First-principles data

compound; symmetry; system; method; remark; ionisation energy [eV]
SrH₂S₂; P-3m1, trigonal; sheet, thickness 1 layer; r2SCAN+D4; -; 5.5
antifluorite magnesium germanide; Fm-3m, cubic; (110) face, 9.0 Å thin film; HISS; -; 4.1
bismuth niobate (BiNbO₄); I4₁/a, tetragonal; (101) face, 9.6 Å thin film; HSE06; -; 6.7
scandium iodide (ScI₃); -; Ti_Sc center in a sheet, substituted fraction x = 1/8; N12-SX; -; 6.4
KMgSbCl₆; P312, trigonal; (11-20) face, 10.0 Å thin film; SCAN+rVV10; -; 7.2
magnesium telluride (MgTe); P4₂/mnm, tetragonal; (100) face, 3.9 Å thin film; TASK; -; 6.0
K₂HgTe₂; C2/m, monoclinic; (110) face, 14.6 Å thin film; PBEsol; -; 3.5
molybdenum dioxide (MoO₂); -; (111) film, thickness ~8 Å, Se replacing the outermost O atoms; HSE06; doubtful: the run may have ended in a false, metastable or unconverged electronic or spin state; 5.6
CaBiO₃; P2₁/c, monoclinic; (010) face, 9.0 Å thin film; PBEsol; -; 5.5
SrCaSn; -; (110) film, about 11 Å thick, with Mg for the outermost Ca; PBEsol; -; 3.4
CaAuBiSe₃; P2₁/m, monoclinic; (010) face, 6.0 Å thin film; HLE17; -; 6.2
Ca₂WO₅; C2, monoclinic; (001) face, 16.1 Å thin film; HSE06; -; 6.3